Computed values

Crystal & Space group & Case & Method & Remark & E$_{form}$ [eV] \\
\hline
YCd$_2$BiO$_6$ & R3 & neutral H in an interstitial position, 30-atom cell, from the pure elements & PBEsol & - & -0.49 \\
CdO & P63mc & neutral H interstitial, 32-atom cell, O-rich & MACE-MPA-0 (machine-learned potential) & - & -0.48 \\
LaRh2P2 & P3221 & neutral P interstitial, 30-atom cell, from the pure elements & r2SCAN & - & 1.54 \\
CrSnO4 & I-4m2 & neutral Cr interstitial, 30-atom cell, from the pure elements & PBEsol & - & -1.48 \\
In3Ga3P2Sb4 & Cm & neutral Sb-on-Ga antisite (next to 2 P and 2 Sb), 36-atom cell, from the pure elements & PET-OMAD-S (machine-learned potential) & - & 0.92 \\
InAlS$_3$ & P6$_3$/mmc & neutral In vacancy, 30-atom cell, from the pure elements & PET-OMat-S (machine-learned potential) & - & 4.56 \\
Ruddlesden-Popper SrGd$_2$Al$_2$O$_7$ & - & neutral O vacancy (site 1 of 3), 48-atom cell, from the pure elements & SevenNet-l3i5+D3(BJ) (machine-learned potential) & - & 6.82 \\
ScSbO$_4$ & I4$_1$md & neutral Sc antisite on the Sb site, 24-atom cell, from the pure elements & vdW-DF-cx & doubtful: it includes the strain energy of another functional's geometry & -3.05 \\
Ag$_2$RhBr$_6$ & P$\bar{3}$1m & neutral O in an interstitial position, 27-atom cell, from the pure elements & LDA & - & 0.28 \\
La$_2$Rh$_4$AgSb$_3$ & P$\bar{4}$m2 & neutral La vacancy, 30-atom cell, from the pure elements & HSE06 & doubtful: it includes the strain energy of another functional's geometry & 4.85 \\
AgSnBi & R$\bar{3}$m & neutral Sn vacancy, 24-atom cell, from the pure elements & r2SCAN & - & 1.27 \\
Pd$_3$Al & P4/mbm & neutral H in an interstitial position, 32-atom cell, Al-rich & PBEsol & - & -0.48 \\
Hf$_2$WCr$_3$ & R$\bar{3}$m & neutral Cr antisite on the Hf site, 24-atom cell, from the pure elements & LDA & doubtful: it includes the strain energy of another functional's geometry & 2.45 \\
SrYPt2P2 & P-3m1 & neutral B interstitial, 24-atom cell, from the pure elements & r2SCAN & - & 1.89 \\
MgLa2Cu3Zn4 & P-4m2 & neutral Cu-on-Zn antisite (site 3 of 3), 30-atom cell, from the pure elements & PBEsol & - & 0.24 \\
Ca$_5$InGa$_2$ & Fmmm & neutral Ca antisite on the Ga site, 32-atom cell, from the pure elements & SevenNet-0 (machine-learned potential) & - & 1.69 \\
Ge$_2$Sb$_4$SeTe$_7$ & Pm & neutral Se antisite on the Sb site (site 1 of 4), 28-atom cell, from the pure elements & rVV10 & - & 0.91 \\
Mo$_{10}$Si$_5$P & C2 & neutral Mo antisite on the Si site (next to 10 Mo), 32-atom cell, from the pure elements & HSE06 & doubtful: it includes the strain energy of another functional's geometry & 1.83 \\
PtAuAl$_4$ & P4/mmm & neutral Au vacancy, 24-atom cell, from the pure elements & MS-B86bl & - & 3.13 \\
TaSn4Se10 & P-3m1 & neutral Sn vacancy (site 2 of 2), 45-atom cell, from the pure elements & rVV10 & doubtful: the cells may differ in a second way, such as a distortion that only some of them made, so their differences needn't come from the stated change & 2.01 \\
YGe$_2$TaO$_8$ & I$\bar{4}$ & neutral Li in an interstitial position, 24-atom cell, from the pure elements & MACE-MPA-0+D3(BJ) (machine-learned potential) & - & -1.08 \\
Mg$_8$AuAl$_2$ & Immm & neutral H in an interstitial position, 44-atom cell, from the pure elements & HSE06 & doubtful: it includes the strain energy of another functional's geometry & 0.03 \\
MgScPd4Ga2 & R-3m & neutral Sc vacancy, 32-atom cell, from the pure elements & r2SCAN & - & 2.63 \\
Ni$_7$Sn$_8$ & P2/m & neutral native Sn interstitial, 30-atom cell, Ni-rich & PBEsol & - & 2.73 \\